Computed values

Q: What does GGA-PBEsol give for CdZn2SeTe2 [#119]?
A: The min. optical phonon freq. at Γ (imag. as negative) is 38.39 cm^-1.